Computed values

compound & space group & case & theory & remark & E$_{vac}$ − E$_{F}$ [eV] \\
\hline
Ca$_{2}$Mg$_{3}$Ir & #194 & (10$\bar{1}$0) slab, t$_{film}$ = 10.2 Å & HSE06 & - & 2.91 \\
Rh$_{3}$CuZn$_{2}$ & #65 & (010) slab, t$_{film}$ = 18.9 Å & PBEsol & - & 5.05 \\
ZrCoGe & #62 & (100) slab, t$_{film}$ = 13.0 Å & r2SCAN & - & 4.70 \\
YRhBi$_{2}$ & #129 & (100) slab, t$_{film}$ = 11.3 Å & HSE06 & - & 4.02 \\
NiFe & P4/nmm & (100) surface, 7.3 Å film & r2SCAN & - & 4.16 \\
Mg$_{2}$Hf$_{2}$Ti & #139 & (110) slab, t$_{film}$ = 6.4 Å & HSE06 & - & 3.74 \\
RhPd & #156 & (11$\bar{2}$0) slab, t$_{film}$ = 5.4 Å & optB88-vdW & - & 5.20 \\
SrZn$_{2}$InGa & #107 & (100) slab, t$_{film}$ = 8.8 Å & HSE06 & - & 3.52 \\
TeSe$_{2}$ & - & Ga-on-Te substitution (GaTe) in a sheet, 1 of 16 replaced & r2SCAN+D3(BJ)-ATM & - & 5.71 \\
Ir$_{2}$Co & #12 & (100) slab, t$_{film}$ = 4.7 Å & SOGGA & doubtful & 5.16 \\
Cu$_{2}$SnS$_{3}$ & - & thin (010)-oriented layer, thickness: approx. 11 Å, indexing: ordered cell, substitution: Te for outermost S & PBEsol & - & 4.10 \\
MgRh$_{2}$Zn$_{2}$ & #127 & (100) slab, t$_{film}$ = 10.3 Å & HSE06 & - & 4.05 \\
Ru$_{5}$Rh & #12 & (100) slab, t$_{film}$ = 12.3 Å & r2SCAN+rVV10 & - & 5.18 \\
Au$_{6}$Cu$_{5}$ & #71 & (001) slab, t$_{film}$ = 5.9 Å & HSE06 & doubtful & 4.84 \\
RuCuO$_{4}$ & - & thin (010)-oriented layer, approximately 9 Å in thickness, {100}-oriented with respect to the parent tetragonal axes & HSE06 & - & 6.79 \\
RuRh3 & P63/mmc & (0001) surface, 4.3 Å film & HISS & - & 5.26 \\